Crystal, Space group, Theory, net magnetization [Bohr magnetons per atom]
tetragonal NaBe2AlSe4, I-4, HSE, 0.00